Calculated properties

According to PBE, MgZn3Si4N8 in R-3m has a formation enthalpy of -0.46 eV/atom.
According to PBE+D3(BJ), Al replacing Cd in CdCl2 in C2/m (1/12 substitution) has a substitution energy of 0.47 eV.